Co2Al2Si [P-3m1] by r²SCAN → ρ(300 K) for 8 nm × 8 nm wire (r2SCAN, SOC-corrected where applicable) 19.9 uOhm cm, electron Drude lifetime τ_D at T = 300 K from r2SCAN, with spin–orbit correction if any 16.4 fs, phonon-limited resistivity at 77 K from the Ziman formula (r2SCAN, including any spin-orbit correction) 1.00 uOhm cm, r²SCAN intraband plasma frequency with spin-orbit coupling correction, if any 5.02 eV, temperature coefficient of the phonon-limited resistivity at 300 K (r2SCAN, with any spin-orbit correction) 0.404 % per K, resistivity anisotropy ρ_max/ρ_min (r2SCAN, with any spin-orbit correction) 1.55
La7Ni3 [P63mc] by r²SCAN → ρ(300 K) for 8 nm × 8 nm wire (r2SCAN, SOC-corrected where applicable) 306.5 uOhm cm, electron Drude lifetime τ_D at T = 300 K from r2SCAN, with spin–orbit correction if any 4.0 fs, phonon-limited resistivity at 77 K from the Ziman formula (r2SCAN, including any spin-orbit correction) 88.33 uOhm cm, r²SCAN intraband plasma frequency with spin-orbit coupling correction, if any 1.78 eV, temperature coefficient of resistivity (TCR) due to electron-phonon scattering at 300 K 0.339 % per K, resistivity anisotropy ρ_max/ρ_min (r2SCAN, with any spin-orbit correction) 1.64